| Compound | Space group | Method | Mean atomic volume of the MLFF-optimized structure [Å³ per atom] | MLFF-predicted E_form after MLFF relaxation [eV atom⁻¹] | MLIP energy above competing phases (MLIP-relaxed structures) [meV per atom] |
|---|---|---|---|---|---|
| CaYPdSi2 | I4mm | the learned potential PET-MAD, at its own relaxed structure and not DFT's | 21.52 | -0.425 | 458 |
| Cs2Cu9Te2Se5 | I4mm | the learned potential PET-MAD, at its own relaxed structure and not DFT's | 21.49 | -0.404 | 15 |